Formula	Space group	System	experimental value	Theory	Result
In2Ga3Al2As7	R3m	-	-	r2SCAN	volume 24 Å³/atom
C$_{6}$H$_{18}$Si$_{2}$S	C2/c, No. 15	-	-	r2SCAN+D3(BJ)	formation energy -0.3 eV/atom
ordered InP$_{0.4}$As$_{0.2}$Sb$_{0.4}$	I$\bar{4}$m2, No. 119	-	-	PET-OMAD-S+D3(BJ) (machine-learned potential)	lowest optical phonon at the zone centre (negative if imaginary) 30.05 cm⁻¹
tetragonal Be$_{12}$Ti	-	-	-	PBEsol	formation energy -0.1 eV/atom
NaInSbH	P6$_{3}$mc, No. 186	-	-	r2SCAN	mean electron effective mass 0.09 m_e
Ba$_{2}$BO$_{3}$Br	P321, No. 150	-	-	AM05	volume 25 Å³/atom
Y$_{2}$BiO$_{2}$	I4/mmm, No. 139	under 5 GPa pressure	Y2BiO2 (I4/mmm) at ambient pressure: band gap 0 eV (a metal, no gap)	HSE06	calculated band gap 0.0 eV
ordered In$_{0.6}$Ga$_{0.4}$P$_{0.4}$As$_{0.6}$	Cm, No. 8	-	-	mBJ	calculated band gap 1.1 eV